## cubic strontium indate (Fd-3m, cubic), N incorporated on the O sublattice, 1 out of 16
PBEsol+SOC results
cell spin magnetic moment: 0.999 Bohr magnetons
largest single-site spin moment (m_max): 0.517 Bohr magnetons
maximum magnitude of the site-projected orbital moment: 0.008 Bohr magnetons

## hexagonal Mg3RhCu2In3 (P-62m, hexagonal), (10-10) face, 13.1 Å thin film
r²SCAN results
remark: doubtful
DOS near EF (about ±0.2 eV): 0.350 states/eV per atom

## monoclinic BeTlBr3 (C2/m, monoclinic), (001) face, 16.3 Å thin film
HSE results
E_vac − E_VBM: 7.28 eV

## InAlS2 (Ima2), Ge substituting for Al, 1 in 8
r²SCAN results
lattice parameter along the a axis: 6.908 Å
b lattice parameter: 9.234 Å
cell length c: 6.080 Å
⟨d⟩ from the doped site to its 4 NNs: 2.383 Å
ΔV_atom/V_atom: 1.178 %

## orthorhombic YScGe2 (Pmc21, orthorhombic)
PET-OMAD-S (machine-learned potential) results
V/N: 20.4 Å³ per atom

## rhombohedral ZnHfN2 (R-3m, rhombohedral), (11-20) face, 13.2 Å thin film
r²SCAN results
average nearest-neighbor distance ⟨dNN⟩: 1.881 Å
z_max − z_min of the slab's atomic positions: 11.81 Å
shortest interatomic distance: 1.806 Å

## tetragonal ordered CsNa0.5Li0.5Se (P-4m2, tetragonal)
GGA-PBEsol results
Hill shear modulus: 10.38 GPa
isotropic Young's modulus in the Voigt–Reuss–Hill (VRH) scheme: 26.68 GPa
elastic stiffness constant C11: 36.13 GPa
elastic stiffness constant C12: 11.33 GPa
elastic stiffness constant C13: 15.31 GPa
elastic stiffness constant C33: 29.86 GPa

## BaMgAuSiGe (C2221)
PET-MAD-S 1.6 (machine-learned potential) results
bulk modulus K: 60 GPa

## tetragonal FeCu4S4 (I-42m, tetragonal)
GGA-PBEsol results
magnetic moment per atom: 0.44 Bohr magnetons per atom

## trigonal MgY2Rh3 (P-3m1, trigonal)
HSE results
theoretical bandgap: 0.00 eV

## Ru2AlSi (P4/mmm), Cu substituting for Ru, 1 in 16
r²SCAN+SOC results
DOS near EF (about ±0.4 eV): 0.263 states/eV per atom

## monoclinic TaSi2C3 (Cm, monoclinic), neutral missing Si atom (site 2 of 4), calculated in a cell of 36 atoms
r²SCAN results
DOS near EF (about ±0.4 eV): 0.167 states/eV per atom

## hexagonal FrScSe2 (P63/mmc, hexagonal), (11-20) face, 4.0 Å thin film
r²SCAN results
E_vac − E_VBM: 4.94 eV

## tetragonal ErTiGe (P4/nmm, tetragonal), (001) face, 7.6 Å thin film
optPBE-vdW results
DOS near EF (about ±0.2 eV): 2.704 states/eV per atom
spin polarization near the Fermi level: -68.80 %
largest single-site spin moment (m_max): 2.443 Bohr magnetons

## HfZr3P4 (P3m1), neutral P vacancy (site 3 of 4), 32-atom cell, from the pure elements
r²SCAN+SOC results
remark: doubtful: it includes the strain energy of another functional's geometry
formation enthalpy: 4.11 eV

## rhombohedral LaNi2Ga (R-3m, rhombohedral), (11-20) face, 12.4 Å thin film
HSE results
theoretical bandgap: 0.00 eV